Simulation summary

Formula	Case	Method	Remark	Barrier for the forward reaction [eV]	Reaction energy, ΔE [eV]
a Si dangling bond (backed by two Si and one O) near the interface of HfO2/SiO2 on Si(001)	0.6 Å into the Si from interface 1, the upper (001) face of Si against SiO2, total charge +1, reaction: Si-H + H in a bond of the channel → bare Si + H2	hybrid DFT (HSE06)	one path at one site in one model; the reactants have a lower arrangement; this method missed its lab check	0.91	0.19